Calculated properties

Within LAK on r²SCAN geometries, a Ga atom (bonded to 4 O; 3.71 Å from the defect) at an O vacancy holding one H (charge +1; as H on metal; the missing O was bonded to 2 Ga and 2 Zn; nearest metals Ga at 1.8 Å, Ga at 1.9 Å, Zn at 2.6 Å, Zn at 3.3 Å and Zn at 3.6 Å) in amorphous InGaZnO4 of low density (5.24 g/cm³) (remark: such values missed their lab check; a learned potential made the glass) is found to have a C_Q (e²qQ/h) of ⁷¹Ga of -11.7 MHz.